Calculated properties

compound  symmetry  system  theory  remark  result
orthorhombic TiSiO$_{4}$ (titanium orthosilicate)  Cmmm  +1% uniaxial strain along [001]  rigid-ion Morse (force field)  -  V/N 9 Å³/atom
rhombohedral Co1 Mn1 O6 Ti2  R3  -  rigid-ion Morse (force field)  not the ground state; without LO-TO splitting  highest optical phonon frequency at Γ 786 cm^-1
tetragonal Hf1 O6 Sr2 Zr1  P4/m  -  HSE06@PBE  -  calculated bandgap energy 5.3 eV
tetragonal Co6 Nb1 Ti1  P4/mmm  -1% uniaxial strain along [001]  SevenNet-0 (machine-learned potential)  -  V/N 12 Å³/atom
trigonal Nb1 S3 Se1 Ta1  P3m1  +1.6% biaxial strain in the (0001) plane  DFT-PBEsol  -  density of states N(E) averaged over approximately E$_{F}$ ± 0.2 eV 0.851 states/eV per atom
MnSnO3  R3c  -2% biaxial strain in the (0001) plane  rigid-ion Morse (force field)  -  strain energy per atom 8.758 meV atom⁻¹; mean in-plane stress (negative in compression) -6.025 GPa
cubic K$_{2}$SeBr$_{6}$ (potassium hexabromoselenate(IV))  Fm-3m  -2% uniaxial strain along [111]  PBE+D3  -  calculated bandgap energy 1.6 eV
hexagonal Co2 F9 Rb3  P6$_{3}$/mmc  -  DFT (r2SCAN)  -  maximum site-projected spin moment 3.190 μB
orthorhombic B1 Co1 Fe1  Ima2  +1.5% biaxial strain in the (001) plane, other dimensions held  DFT (LDA)  -  density of states N(E) averaged over approximately E$_{F}$ ± 0.2 eV 0.818 states/eV per atom; electron spin polarization in an energy window around E$_{F}$ -29.41 %; maximum site-projected spin moment 1.864 μB
cubic Si1 Sn1  Fm-3m  -  PET-MAD-S 1.6 (machine-learned potential)  -  Debye temperature (elastic) 242.3 K
trigonal Cd1 Mg1 S1 Se1  P3m1  -1.6% biaxial strain in the (10-10) plane  GW (G0W0 from PBE)  -  calculated smallest direct gap 2.341 eV
cubic Cr2 O7 Rh2  Fd-3m  -  DFT (r2SCAN)  -  maximum site-projected spin moment 2.620 μB
trigonal Cd3 Hg3 S5 Se1  P3m1  -2% biaxial strain in the (0001) plane  DFT (r2SCAN)  -  strain energy per atom 6.344 meV atom⁻¹; mean in-plane stress (negative in compression) -1.833 GPa
2H-WSSe  -  -1% biaxial strain in the (0001) plane  r2SCAN+D3(BJ)  -  unit cell dimension a 3.200 Å; lattice parameter c 12.76 Å; ρ 8.652 g cm⁻³; mean distance to the closest neighbouring atom 2.443 Å; distance from selenium to the closest atom in its first coordination shell 2.519 Å; distance from selenium to the furthest atom in its first coordination sphere 2.519 Å
B2 CoTi  Pm-3m  -  revPBE  -  total magnetic moment per atom 0.4 Bohr magnetons per atom
hexagonal Co3 Ge2 Si1 Ti3  P-62m  +1% biaxial strain in the (0001) plane, other dimensions held  DFT-PBEsol  -  electron spin polarization in an energy window around E$_{F}$ 6.98 %; maximum site-projected spin moment 0.181 μB; strain energy per atom 3.031 meV atom⁻¹; mean in-plane stress (negative in compression) 3.915 GPa